Calculated properties

aqueous half-reaction [GeF₂(OH)₂(H₂O)₂] + 2 e⁻ ⇌ [GeOF₂]²⁻ + 3 H₂O by r2SCAN-D4/SMD//B3LYP-D4 with no outer waters and a literature proton hydration energy (remark: the same calculation in ωB97M-V/SMD missed its lab check; the method's mean absolute error on like measurements is 0.26 V) -> standard reduction potential vs SHE -0.95 V
[Ru(HO₂)₂(H₂O)₄]²⁺/[Ru(HO₂)₂(H₂O)₄]⁺ couple in aqueous solution, ligand, in any protonation state: peroxide by PBE0-D3(BJ)/SMD//B3LYP-D4 with 12 explicit outer waters (remark: the method's mean absolute error on like measurements is 0.19 V; a ligand is largely a radical, so the oxidation state is only formal) -> standard reduction potential vs SHE 0.99 V
one-electron reduction of aqueous [Cu(C₆H₈N₃O₂)(H₂O)₄]⁺ to neutral [Cu(C₆H₈N₃O₂)(H₂O)] with release of 3 H₂O, ligand, in any protonation state: L-histidinate by ωB97M-V/C-PCM//B3LYP-D4 with no outer waters and a literature proton hydration energy (remark: the same calculation in ωB97M-V/SMD missed its lab check) -> standard reduction potential vs SHE 0.35 V
single-electron reduction of the [TiF₃(OH)₂]⁻ monoanion to the [TiF₃(OH)₂]²⁻ dianion in aqueous solution by ωB97M-V/C-PCM//B3LYP-D4 with no outer waters and a literature proton hydration energy (remark: the same calculation in ωB97M-V/SMD missed its lab check) -> standard reduction potential vs SHE -1.36 V
aqueous half-reaction [Ru(NH3)4(H2O)2]⁴⁺ + e⁻ ⇌ [Ru(NH3)4(H2O)2]³⁺ by PBE0-D3(BJ)/SMD//B3LYP-D4 with no outer waters and a literature proton hydration energy (remark: the same calculation in ωB97M-V/SMD missed its lab check; the method's mean absolute error on like measurements is 0.38 V) -> standard reduction potential vs SHE 2.59 V
[WO₂Cl₂(H₂O)₂]/[WOCl₂(OH)₂(H₂O)]⁻ couple in aqueous solution by ωB97M-V/SMD//B3LYP-D4 with no outer waters and a literature proton hydration energy (remark: this method missed its lab check; the method's mean absolute error on like measurements is 0.49 V) -> standard reduction potential vs SHE 0.17 V
the aqueous half-reaction [Sn(C6H5O7)(OH)2(H2O)]⁻ + 2 H⁺ + 2 e⁻ ⇌ [Sn(C6H5O7)(H2O)]⁻ + 2 H2O, ligand, in any protonation state: citrate by ωB97M-V/SMD//B3LYP-D4 with no outer waters (remark: this method missed its lab check; the method's mean absolute error on like measurements is 0.49 V) -> standard reduction potential vs SHE 0.26 V
the aqueous half-reaction [WO2F4]²⁻ + e⁻ ⇌ [WO2F4]³⁻ by ωB97M-V/SMD//B3LYP-D4 with 12 explicit outer waters (remark: the method's mean absolute error on like measurements is 0.19 V) -> standard reduction potential vs SHE -1.23 V
one-electron reduction of aqueous [Cu(C₃H₅O₃)(H₂O)₄]⁺ to neutral [Cu(C₃H₅O₃)(H₂O)₂] with release of 2 H₂O, ligand, in any protonation state: L-lactate by PBE0-D3(BJ)/SMD//B3LYP-D4 with no outer waters and a literature proton hydration energy (remark: the same calculation in ωB97M-V/SMD missed its lab check; the method's mean absolute error on like measurements is 0.38 V) -> standard reduction potential vs SHE 0.39 V
the aqueous half-reaction [TiOF(OH)3]²⁻ + H⁺ + e⁻ ⇌ [TiF(OH)4]²⁻ by LC-ωPBE-D3(BJ)/SMD//B3LYP-D4 with no outer waters (remark: the same calculation in ωB97M-V/SMD missed its lab check; the method's mean absolute error on like measurements is 0.44 V) -> standard reduction potential vs SHE -0.56 V
H⁺-coupled one-electron reduction of aqueous [VO₂F₃]²⁻ to [VOF₃(OH)]²⁻ by ωB97M-V/SMD//B3LYP-D4 with no outer waters (remark: this method missed its lab check; the method's mean absolute error on like measurements is 0.49 V) -> standard reduction potential vs SHE 0.93 V
the aqueous half-reaction [Co(C10H12N2O8)]⁻ + H2O + e⁻ ⇌ [Co(C10H12N2O8)(H2O)]²⁻, ligand, in any protonation state: ethylenediaminetetraacetate by ωB97M-V/C-PCM//B3LYP-D4 with no outer waters and a literature proton hydration energy (remark: the same calculation in ωB97M-V/SMD missed its lab check) -> standard reduction potential vs SHE 0.19 V
the aqueous half-reaction [TiF3(OH)2]⁻ + H2O + H⁺ + e⁻ ⇌ [TiF3(OH)(H2O)2]⁻ by r2SCAN-D4/SMD//B3LYP-D4 with no outer waters (remark: the same calculation in ωB97M-V/SMD missed its lab check; the method's mean absolute error on like measurements is 0.26 V) -> standard reduction potential vs SHE -1.07 V
the aqueous half-reaction [CuF(H2O)5]²⁺ + e⁻ ⇌ [CuF(H2O)5]⁺ by ωB97M-V/C-PCM//B3LYP-D4 with no outer waters and a literature proton hydration energy (remark: the same calculation in ωB97M-V/SMD missed its lab check) -> standard reduction potential vs SHE 3.84 V
the aqueous half-reaction [WO2F3(H2O)]⁻ + H⁺ + e⁻ ⇌ [WOF3(OH)(H2O)]⁻ by ωB97M-V/SMD//B3LYP-D4 with no outer waters (remark: this method missed its lab check; the method's mean absolute error on like measurements is 0.49 V) -> standard reduction potential vs SHE -0.41 V
the aqueous half-reaction [TiO2Cl(OH)]²⁻ + 2 H2O + H⁺ + e⁻ ⇌ [TiCl(OH)4(H2O)]²⁻ by r2SCAN-D4/SMD//B3LYP-D4 with 12 explicit outer waters (remark: the method's mean absolute error on like measurements is 0.30 V) -> standard reduction potential vs SHE -0.73 V